First-principles data

## SrF₃ [Cmcm]
DFT (r2SCAN) results
cell volume per atom: 14.3 Å³/atom

## NaEuGeO₄ [Pnma]
DFT (r2SCAN) results
compression modulus: 88 GPa